Calculated properties

Within DFT-r2SCAN, an As substitutional on Sn (As_Sn) in CaCuSn (Pnma) (on 1 of 8 sublattice sites) is found to have an energy of substitution of -0.87 eV.

A (100) slab of TiNbSb (P4/nmm) (8.8 Å slab) was studied in r2SCAN+SOC, where its surface energy σ equals 1.79 J m⁻².

Within HSEsol, the (110) surface of TaRu (Cmmm) (9.0 Å film) is found to have a density of states within about 0.2 eV of the Fermi energy of 0.351 states/eV per atom.

Within OFR2, a W substitutional on Sc (W_Sc) in ScPd5Al4 (P4/mmm) (on 1 of 4 sublattice sites) is found to have a density of states within about 0.4 eV of the Fermi energy of 0.479 states/eV per atom.

Within r2SCAN+rVV10, the (110) surface of Ni2AgCuIn8 (P422) (4.6 Å film) (remark: doubtful) is found to have a density of states within about 0.2 eV of the Fermi energy of 0.623 states/eV per atom.

RuPd2NiGe2 (P4_2/nmc) was studied in v2-sregTM, where its density of states within about 0.4 eV of the Fermi energy equals 0.762 states/eV per atom.

Within DFT-r2SCAN, CdZn2STeSe (I2_12_12_1) is found to have a volume per atom of 22.9 A^3/atom.

Within SevenNet-0 (machine-learned potential), ordered TiAuAl0.75In0.25 (Imm2) is found to have a ΔE_f of -0.48 eV/atom.

Within HISS, Cs2LiIrBr6 (P-3m1) is found to have a theoretical bandgap energy of 3.96 eV.

A P substitutional on Mg (P_Mg) in güggenite (MgCu2O3) (x_P = 12.5%) was studied in DFT-r2SCAN, where its density of states within about 0.4 eV of the Fermi energy equals 0.428 states/eV per atom.

Within DFT-r2SCAN, an Ag substitutional on Ru (Ag_Ru) in rutile-type RuO2 (on 1 of 8 sublattice sites) is found to have a density of states within about 0.4 eV of the Fermi energy of 0.520 states/eV per atom.

Within LAK, Ca4RhPd3 (P4/mmm) is found to have a density of states within about 0.4 eV of the Fermi energy of 0.366 states/eV per atom.

ordered ScFe2Si0.5Ge0.5C (Amm2) was studied in BLYP (remark: doubtful: it includes the strain energy of another functional's geometry), where its ΔE_f equals -0.38 eV/atom.

Neutral antisite Ir on the Co sublattice (Ir_Co) in Ir2CoGa4 (R-3m) (28 atoms per supercell) was studied in DFT-r2SCAN, where its density of states within about 0.4 eV of the Fermi energy equals 0.489 states/eV per atom.

A neutral C-site vacancy (V_C) in YC3O6H3 (R3m) (26-atom cell, μ_i = μ_i(pure element)) was studied in WC (remark: doubtful: it includes the strain energy of another functional's geometry), where its formation energy E_f equals 4.75 eV.

Within DFT-PBEsol, a Se substitutional on F (Se_F) in BaZnCO3F2 (P6_3/m) (on 1 of 12 sublattice sites) is found to have a total magnetic moment per cell of 1 μB and a maximum local spin moment of 0.492 μB.

Within DFT-PBEsol, TiNbGaC (P6_3mc) is found to have a density of states within about 0.4 eV of the Fermi energy of 0.332 states/eV per atom, a polycrystalline shear modulus in the Voigt-Reuss-Hill approximation of 114.6 GPa, a VRH Young's modulus of 282.1 GPa, a stiffness matrix element C11 of 325.7 GPa, a stiffness matrix element C12 of 105.3 GPa and a stiffness matrix element C13 of 107.1 GPa.

Within DFT-HSE06, a (101) slab of Ti5GeSb2 (I4/mcm) (6.9 Å slab) (remark: doubtful: it includes the strain energy of another functional's geometry) is found to have a surface energy σ of 1.63 J m⁻².

Rh5Ga2Ge (Pbam) was studied in r2SCAN+rVV10, where its density of states within about 0.4 eV of the Fermi energy equals 0.522 states/eV per atom.

A Fe substitutional on Pd (Fe_Pd) (site 1 of 2) in YPd4Au3 (Pmma) (on 1 of 16 sublattice sites) was studied in DFT-PBEsol, where its density of states within about 0.4 eV of the Fermi energy equals 0.452 states/eV per atom, its spin polarization ratio near the Fermi energy equals -25.58 %, its total magnetic moment per cell equals 3.225 μB and its maximum local spin moment equals 3.078 μB.

Within PET-OMat-S (machine-learned potential), Mo10B4AsP (I422) is found to have a bulk modulus K of 257 GPa.

Within r2SCAN+rVV10, an Ag substitutional on Mg (Ag_Mg) (4-fold site) in Mg3BN3 (P4/mmm) (on 1 of 24 sublattice sites) is found to have a theoretical widest gap in the density of states around E_F of 0.749 eV and a theoretical E_LUMO − E_HOMO of 0.000 eV.

Within PBEsol+DMFT, L12 FePd3 (Pm-3m) is found to have a largest long-lived d-shell local moment in the paramagnetic state of 2.987 μB and a maximum short-time (τ = 0) d-shell moment of 3.098 μB.

VZn5Pt3 (Imm2) was studied in DFT-HSE06, where its ΔE_f equals -0.54 eV/atom.